First-principles data

La₂OSb (P4/nmm) by r2SCAN+rVV10 => PDOS(EF) of lanthanum 5d orbitals per eV per atom of La 0.84, PDOS(EF) of lanthanum 4f orbitals per eV per atom of La 0.10, PDOS(EF) of antimony 5s orbitals per eV per atom of Sb 0.003, PDOS(EF) of antimony 5p orbitals per eV per atom of Sb 0.061, PDOS(EF) of oxygen 2p orbitals per eV per atom of O 0.039
AsOYZn (P4/nmm) by DFT (r2SCAN) => number of 4p electrons per arsenic atom in filled states 4.5, VBM-referenced center of mass of the occupied As 4p partial DOS -2.74 eV, number of 2p electrons per oxygen atom in filled states 4.9, VBM-referenced center of mass of the occupied O 2p partial DOS -4.36 eV
CuHf₄Ru₃ (Pmmm) by DFT (r2SCAN) => λ_dip (reflectance) 420 nm, reflectivity at the dip wavelength 43 %
BiIn₂Sn (Pmmn) by r2SCAN+rVV10 => maximum ρλ over the transport axes 16.6 ×10⁻¹⁶ Ω m²
CuErSb₂ (P4/nmm) by DFT (r2SCAN) => number of 5d electrons per erbium atom in filled states 2.3, occupied Er 5d band center relative to the Fermi level -3.02 eV, number of 3d electrons per copper atom in filled states 9.8, occupied Cu 3d band center relative to the Fermi level -3.27 eV, number of 5s electrons per antimony atom in filled states 1.6, occupied Sb 5s band center relative to the Fermi level -9.75 eV
Nb₃Ta₂W (Cmmm) by DFT (r2SCAN) => N(EF) 1.16 per eV per atom
PbTiO3 (Cc) by r2SCAN shifted to the HSE06 gap => 589 nm refractive index along an indicatrix axis inclined at 9° to a 2.32, refractive index at 589 nm for light polarized along b 2.46, n(589 nm) nearly ⊥ ab 2.48; vs experimental value: PbTiO3 (P4mm): refractive index 2.793 (at 488 nm, in the basal plane, 298 K)
NbTa₄Zr (P3̄m1) by DFT (r2SCAN) => interband imaginary permittivity ε″ at 3 eV 15, interband imaginary permittivity ε″ at 5 eV 19
Al₂BaSi₂ (I4/mmm) by DFT (r2SCAN) => intensity reflection coefficient at 450 nm 51 %, intensity reflection coefficient at 550 nm 47 %, intensity reflection coefficient at 633 nm 43 %, intensity reflection coefficient at 650 nm 42 %
Ni₄Pt₄W (I4/mmm) by DFT (r2SCAN) => logarithmic volume derivative of the magnetic moment 4.61, K 244 GPa
C₁₈H₃₂N₄O₄ (P1̄) by r2SCAN+rVV10 => ∂Eg/∂p -40.4 meV/GPa, calculated band gap volume deformation potential 0.42 eV, calculated change in the smallest direct energy gap per unit volumetric strain 0.36 eV, K 10.4 GPa
Mn2ScZrS6 (R3) by DFT (r2SCAN) => logarithmic volume derivative of the magnetic moment 0.19, K 83.0 GPa